Computed values

Crystal  Symmetry  Theory  Remark  Longitudinal optical phonon frequency at the Γ point [cm^-1]
YAG (Al$_5$Y$_3$O$_{12}$)  Ia$\bar{3}$d, No. 230  HSE06 hybrid DFT  the highest of several  861
RbFeMo2O8  P-3m1  BLYP  the highest of several in any direction  912